compound & case & theory & remark & result \\
\hline
amorphous In-Ga-Zn oxide (In:Ga:Zn = 2:1:1) & O atom (neighbours Ga at 1.80 Å (which has 4 O), Zn at 1.88 Å (4 O), In at 2.17 Å (6 O)), defect-free, quenched sample 3, 1 eV broadening, energy scale calibrated to ZnO's measured peak & r2SCAN with half a core hole & such values missed their lab check; a learned potential made the glass & O K-edge absorption onset at a cross section of 0.25 Mb 531.80 eV; O K-edge XAS centroid (528–548 eV) 539.15 eV; O K-edge XAS peak position (1st of 3 peaks) 535.5 eV; energy of the 2nd of 3 peaks in the O K-edge XANES 537.3 eV; oxygen K-edge NEXAFS peak position (3rd peak out of 3) 542.9 eV \\
low-density a-InGaZnO4 (ρ = 5.53 g/cm³) & O atom (neighbours Zn at 1.91 Å (which has 4 O), Zn at 2.04 Å (5 O), Zn at 2.06 Å (4 O), In at 2.14 Å (6 O)), defect-free, quenched sample 1, 1 eV broadening, energy scale calibrated to ZnO's measured peak & LAK with a full core hole on r2SCAN geometries & such values missed their lab check; a learned potential made the glass & O K-edge absorption onset at a cross section of 0.25 Mb 531.96 eV; O K-edge XAS centroid (528–548 eV) 538.37 eV; O K-edge XAS peak position (1st of 4 peaks) 534.2 eV; energy of the 2nd of 4 peaks in the O K-edge XANES 539.0 eV; oxygen K-edge NEXAFS peak position (3rd peak out of 4) 543.3 eV; X-ray absorption peak energy Ep (O K edge, 4th of 4 peaks) 546.0 eV \\
amorphous In-Ga-Zn oxide (In:Ga:Zn = 10:1:1) & random O atom, defect-free & r2SCAN with a full core hole & such values missed their lab check; a learned potential made the glass & ⟨E_onset⟩ of the O K edge (mean of 32 sites, σ_abs = 0.25 Mb, broadening 1 eV, aligned to exp. ZnO peak) 531.47 eV; lower end of the range of oxygen K-edge onsets across 32 sites (defined at 0.25 Mb, 1 eV spectral broadening, energy axis calibrated with the measured ZnO peak) 530.87 eV; onset energy E_onset of the O K absorption edge at 0.25 Mb (largest of 32 site values, 1 eV broadening, calibrated against the measured ZnO peak) 532.23 eV; O K-edge onset std. dev. (1σ, 32 sites) 0.39 eV; site-averaged oxygen K-edge X-ray absorption onset for the 3 atoms bound to 2 indium and 1 gallium (taken at 0.25 Mb after 1 eV broadening and calibration to the experimental peak of ZnO) 531.60 eV; average K-edge X-ray absorption threshold of the 9 oxygen sites bound to 3 In, taken where the cross section reaches 0.25 Mb with 1 eV broadening and calibration against the measured peak of ZnO 531.14 eV \\
amorphous In-Ga-Zn oxide (In:Ga:Zn = 4:1:1) & O atom (neighbours Zn at 1.97 Å (which has 4 O), In at 2.17 Å (5 O), In at 2.25 Å (6 O), In at 2.33 Å (6 O)), defect-free, quenched sample 1, 1 eV broadening, energy scale calibrated to ZnO's measured peak & r2SCAN with half a core hole & such values missed their lab check; a learned potential made the glass & O K-edge absorption onset at a cross section of 0.25 Mb 531.29 eV; O K-edge XAS centroid (528–548 eV) 538.17 eV; O K-edge XAS peak position (1st of 3 peaks) 533.3 eV; energy of the 2nd of 3 peaks in the O K-edge XANES 536.1 eV; oxygen K-edge NEXAFS peak position (3rd peak out of 3) 542.9 eV \\
amorphous In-Ga oxide (In:Ga = 3:1) & random O atom, defect-free & r2SCAN with half a core hole & such values missed their lab check; a learned potential made the glass & site-averaged oxygen K-edge X-ray absorption onset for the 5 atoms bound to 3 indium and 1 gallium (taken at 0.25 Mb after 1 eV broadening and calibration to the experimental peak of ZnO) 532.02 eV; average K-edge X-ray absorption threshold of the 6 oxygen sites bound to 4 In, taken where the cross section reaches 0.25 Mb with 1 eV broadening and calibration against the measured peak of ZnO 531.64 eV; site-averaged oxygen K-edge X-ray absorption onset for the 6 atoms bound to 1 indium and 2 gallium (taken at 0.25 Mb after 1 eV broadening and calibration to the experimental peak of ZnO) 532.29 eV; O K-edge XAS centroid (528–548 eV, 1 eV broadening, calibrated to the measured ZnO peak, averaged over 32 sites) 538.56 eV; lowest O K-edge XAS centroid among 32 sites (528–548 eV window, 1 eV broadening, aligned to the experimental peak of ZnO) 538.01 eV; O K-edge NEXAFS centroid position over 528–548 eV, highest among 32 sites, after broadening by 1 eV and aligning to the peak measured for ZnO 539.19 eV \\
amorphous 1:1:4 indium-gallium-zinc oxide & O atom (neighbours Zn at 1.99 Å (which has 4 O), Zn at 2.01 Å (4 O), Zn at 2.11 Å (4 O), In at 2.18 Å (6 O)), defect-free, quenched sample 4, 1 eV broadening, energy scale calibrated to ZnO's measured peak & r2SCAN with a full core hole & such values missed their lab check; a learned potential made the glass & O K-edge absorption onset at a cross section of 0.25 Mb 531.93 eV; O K-edge XAS centroid (528–548 eV) 538.21 eV; O K-edge XAS peak position (1st of 2 peaks) 534.8 eV; energy of the 2nd of 2 peaks in the O K-edge XANES 543.9 eV \\
In-Ga-O in the amorphous phase (In:Ga at. ratio 1:1) & O atom (neighbours Ga at 1.84 Å (which has 4 O), In at 2.02 Å (4 O), In at 2.25 Å (5 O)), defect-free, quenched sample 4, 1 eV broadening, energy scale calibrated to ZnO's measured peak & r2SCAN with a full core hole & such values missed their lab check; a learned potential made the glass & O K-edge absorption onset at a cross section of 0.25 Mb 531.43 eV; O K-edge XAS centroid (528–548 eV) 538.70 eV; O K-edge XAS peak position (1st of 4 peaks) 532.7 eV; energy of the 2nd of 4 peaks in the O K-edge XANES 535.8 eV; oxygen K-edge NEXAFS peak position (3rd peak out of 4) 540.7 eV; X-ray absorption peak energy Ep (O K edge, 4th of 4 peaks) 547.3 eV \\
In-Zn-O in the amorphous phase (In:Zn at. ratio 1:1) & O atom (neighbours Zn at 2.05 Å (which has 4 O), In at 2.13 Å (5 O), In at 2.13 Å (5 O), In at 2.14 Å (6 O); 2.67 Å from the defect) at an O vacancy (charge 0; the missing O was bonded to 3 In and 1 Zn; nearest metals Zn at 1.9 Å, In at 2.1 Å, In at 2.2 Å, In at 2.7 Å and Zn at 3.3 Å), 1 eV broadening, energy scale calibrated to ZnO's measured peak & r2SCAN with a full core hole & such values missed their lab check; a learned potential made the glass; the structure isn't a minimum in HSE06; it may ionize in a larger cell & O K-edge absorption onset at a cross section of 0.25 Mb 530.98 eV; O K-edge XAS centroid (528–548 eV) 538.28 eV; O K-edge XAS peak position (1st of 2 peaks) 536.4 eV; energy of the 2nd of 2 peaks in the O K-edge XANES 544.5 eV \\
In-Zn-O in the amorphous phase (In:Zn at. ratio 1:3) & O atom (neighbours Zn at 1.95 Å (which has 5 O), Zn at 1.96 Å (4 O), Zn at 1.97 Å (5 O), Zn at 1.97 Å (4 O)), defect-free, quenched sample 2, 1 eV broadening, energy scale calibrated to ZnO's measured peak & r2SCAN with half a core hole & such values missed their lab check; a learned potential made the glass & O K-edge absorption onset at a cross section of 0.25 Mb 532.17 eV; O K-edge XAS centroid (528–548 eV) 539.02 eV; O K-edge XAS peak position (1st of 2 peaks) 537.2 eV; energy of the 2nd of 2 peaks in the O K-edge XANES 543.4 eV \\
amorphous 5:1:3 indium-gallium-zinc oxide & O atom (neighbours In at 2.12 Å (which has 6 O), In at 2.15 Å (5 O), In at 2.27 Å (6 O), In at 2.29 Å (6 O)), defect-free, quenched sample 4, 1 eV broadening, energy scale calibrated to ZnO's measured peak & r2SCAN with half a core hole & such values missed their lab check; a learned potential made the glass & O K-edge absorption onset at a cross section of 0.25 Mb 531.07 eV; O K-edge XAS centroid (528–548 eV) 538.64 eV; O K-edge XAS peak position (1st of 2 peaks) 533.3 eV; energy of the 2nd of 2 peaks in the O K-edge XANES 540.0 eV \\
amorphous 3:1:2 indium-gallium-zinc oxide & O atom (of a hydroxyl; neighbours Zn at 2.02 Å (which has 4 O), In at 2.13 Å (5 O), In at 2.38 Å (5 O); H at 0.970 Å; 0.97 Å from the defect) at interstitial H (charge +1; as a hydroxyl; nearest metals Zn at 2.5 Å, In at 2.5 Å, Zn at 2.7 Å, In at 2.8 Å and Ga at 3.5 Å), 1 eV broadening, energy scale calibrated to ZnO's measured peak & r2SCAN with a full core hole & such values missed their lab check; a learned potential made the glass; includes a lasting rearrangement of the glass & O K-edge absorption onset at a cross section of 0.25 Mb 533.78 eV; O K-edge XAS centroid (528–548 eV) 539.51 eV; O K-edge XAS peak position (1st of 4 peaks) 535.6 eV; energy of the 2nd of 4 peaks in the O K-edge XANES 539.8 eV; oxygen K-edge NEXAFS peak position (3rd peak out of 4) 543.5 eV; X-ray absorption peak energy Ep (O K edge, 4th of 4 peaks) 547.2 eV \\
amorphous 2:1:2 indium-gallium-zinc oxide & O atom (neighbours Zn at 1.95 Å (which has 4 O), Zn at 1.96 Å (4 O), In at 2.16 Å (6 O), In at 2.51 Å (5 O)), defect-free, quenched sample 3, 1 eV broadening, energy scale calibrated to ZnO's measured peak & r2SCAN with half a core hole & such values missed their lab check; a learned potential made the glass & O K-edge absorption onset at a cross section of 0.25 Mb 531.14 eV; O K-edge XAS centroid (528–548 eV) 538.65 eV; O K-edge XAS peak position (1st of 4 peaks) 533.8 eV; energy of the 2nd of 4 peaks in the O K-edge XANES 536.7 eV; oxygen K-edge NEXAFS peak position (3rd peak out of 4) 540.4 eV; X-ray absorption peak energy Ep (O K edge, 4th of 4 peaks) 545.9 eV \\
amorphous 4:2:3 indium-gallium-zinc oxide & O atom (neighbours Ga at 1.84 Å (which has 4 O), Zn at 1.87 Å (4 O), In at 2.09 Å (6 O)), defect-free, quenched sample 2, 1 eV broadening, energy scale calibrated to ZnO's measured peak & LAK with a full core hole on r2SCAN geometries & such values missed their lab check; a learned potential made the glass & O K-edge absorption onset at a cross section of 0.25 Mb 532.18 eV; O K-edge XAS centroid (528–548 eV) 538.58 eV; O K-edge XAS peak position (1st of 3 peaks) 534.3 eV; energy of the 2nd of 3 peaks in the O K-edge XANES 535.8 eV; oxygen K-edge NEXAFS peak position (3rd peak out of 3) 537.8 eV \\
amorphous In-Ga-Zn oxide (In:Ga:Zn = 1:3:2) & O atom (of a hydroxyl; neighbours Ga at 1.89 Å (which has 4 O), Zn at 2.10 Å (4 O); H at 0.970 Å; 0.97 Å from the defect) at interstitial H (charge +1; as a hydroxyl; nearest metals Ga at 2.3 Å, Zn at 2.4 Å, Ga at 3.3 Å, Zn at 3.3 Å and Zn at 3.4 Å), 1 eV broadening, energy scale calibrated to ZnO's measured peak & r2SCAN with half a core hole & such values missed their lab check; a learned potential made the glass & O K-edge absorption onset at a cross section of 0.25 Mb 534.23 eV; O K-edge XAS centroid (528–548 eV) 540.03 eV; O K-edge XAS peak position (1st of 2 peaks) 537.1 eV; energy of the 2nd of 2 peaks in the O K-edge XANES 542.1 eV \\
amorphous 5:1:6 indium-gallium-zinc oxide & O atom (neighbours Zn at 1.92 Å (which has 4 O), Zn at 1.99 Å (4 O), Zn at 2.13 Å (5 O), In at 2.18 Å (6 O)), defect-free, quenched sample 2, 1 eV broadening, energy scale calibrated to ZnO's measured peak & LAK with a full core hole on r2SCAN geometries & such values missed their lab check; a learned potential made the glass & O K-edge absorption onset at a cross section of 0.25 Mb 531.76 eV; O K-edge XAS centroid (528–548 eV) 538.52 eV; O K-edge XAS peak position (1st of 3 peaks) 533.9 eV; energy of the 2nd of 3 peaks in the O K-edge XANES 537.4 eV; oxygen K-edge NEXAFS peak position (3rd peak out of 3) 540.3 eV \\
amorphous 2:2:1 indium-gallium-zinc oxide & mean spectrum of 8 random O atoms, defect-free, quenched sample 3, 1 eV broadening, energy scale calibrated to ZnO's measured peak & r2SCAN with a full core hole & such values missed their lab check; a learned potential made the glass & O K-edge absorption onset at a cross section of 0.25 Mb 531.66 eV; O K-edge XAS centroid (528–548 eV) 538.47 eV; O K-edge XAS peak position (1st of 2 peaks) 533.5 eV; energy of the 2nd of 2 peaks in the O K-edge XANES 538.2 eV \\
glassy Ga2O3 & O atom (of a hydroxyl; neighbours Ga at 2.00 Å (which has 6 O), Ga at 2.00 Å (5 O), Ga at 2.32 Å (5 O); H at 1.006 Å; 1.01 Å from the defect) at interstitial H (charge +1; as a hydroxyl; nearest metals Ga at 2.4 Å, Ga at 2.5 Å, Ga at 2.6 Å, Ga at 2.6 Å and Ga at 2.7 Å), 1 eV broadening, energy scale calibrated to ZnO's measured peak & r2SCAN with half a core hole & such values missed their lab check; a learned potential made the glass & O K-edge absorption onset at a cross section of 0.25 Mb 533.93 eV; O K-edge XAS centroid (528–548 eV) 540.57 eV; O K-edge XAS peak position (1st of 2 peaks) 536.6 eV; energy of the 2nd of 2 peaks in the O K-edge XANES 541.8 eV \\
amorphous 1:3:6 indium-gallium-zinc oxide & O atom (of those within 4 Å) whose 1s level changes most at an O vacancy (charge +2) & r2SCAN with half a core hole & such values missed their lab check; a learned potential made the glass; some sites aren't minima in HSE06; some sites include a lasting rearrangement of the glass & onset energy E_onset of the O K absorption edge at 0.25 Mb (average of the 4 sites with a first coordination shell of 1 In, 1 Ga and 2 Zn, 1 eV broadening, calibrated against the measured ZnO peak) 532.07 eV; O K-edge XAS centroid (528–548 eV, 1 eV broadening, calibrated to the measured ZnO peak, averaged over 17 sites) 538.88 eV; lowest O K-edge XAS centroid among 17 sites (528–548 eV window, 1 eV broadening, aligned to the experimental peak of ZnO) 538.35 eV; O K-edge NEXAFS centroid position over 528–548 eV, highest among 17 sites, after broadening by 1 eV and aligning to the peak measured for ZnO 539.35 eV; 1σ spread of the O K-edge absorption centroid over 17 sites 0.27 eV; spectral centroid Ec of the O K-edge absorption over 528–548 eV at 1 eV broadening, calibrated using the measured ZnO peak and averaged over the 3 sites with 2 Ga + 1 Zn coordination 539.07 eV \\
amorphous 1:1:2 indium-gallium-zinc oxide & O atom (neighbours Zn at 1.89 Å (which has 4 O), Zn at 1.93 Å (4 O), Zn at 2.04 Å (4 O), Zn at 2.40 Å (5 O)), defect-free, quenched sample 2, 1 eV broadening, energy scale calibrated to ZnO's measured peak & LAK with a full core hole on r2SCAN geometries & such values missed their lab check; a learned potential made the glass & O K-edge absorption onset at a cross section of 0.25 Mb 531.88 eV; O K-edge XAS centroid (528–548 eV) 538.42 eV; O K-edge XAS peak position (1st of 3 peaks) 535.3 eV; energy of the 2nd of 3 peaks in the O K-edge XANES 541.4 eV; oxygen K-edge NEXAFS peak position (3rd peak out of 3) 545.9 eV \\
amorphous 1:2:1 indium-gallium-zinc oxide & O atom (neighbours Ga at 1.85 Å (which has 4 O), Ga at 1.96 Å (5 O), Zn at 2.08 Å (5 O), In at 2.19 Å (5 O)), defect-free, quenched sample 2, 1 eV broadening, energy scale calibrated to ZnO's measured peak & LAK with a full core hole on r2SCAN geometries & such values missed their lab check; a learned potential made the glass & O K-edge absorption onset at a cross section of 0.25 Mb 532.60 eV; O K-edge XAS centroid (528–548 eV) 538.96 eV; O K-edge XAS peak position (1st of 3 peaks) 535.2 eV; energy of the 2nd of 3 peaks in the O K-edge XANES 537.4 eV; oxygen K-edge NEXAFS peak position (3rd peak out of 3) 541.1 eV \\